First-principles data

When the (100) surface plane of tetragonal Mo<sub>5</sub>Ta<sub>3</sub> (I4mm) (t<sub>film</sub> = 6.7 Å) is calculated with r2SCAN, the computed band gap is 0.00 eV.

We ran rev-vdW-DF2 on monoclinic TaZr<sub>2</sub>Te<sub>6</sub> (C2/m) and found that its density of states within about 0.2 eV of the Fermi energy is 0.485 states/eV per atom.

When monoclinic ordered Hf<sub>0.5</sub>Ti<sub>0.5</sub>NiSi (Cm) is calculated with SevenNet-l3i5 (machine-learned potential), the mean atomic volume is 15.2 Å^3/atom.

We ran r2SCAN on the (11-20) surface plane of rhombohedral Ni<sub>2</sub>CoIrSc<sub>4</sub> (R-3m) (t<sub>film</sub> = 11.1 Å) and found that its specific surface energy is 1.64 J/m².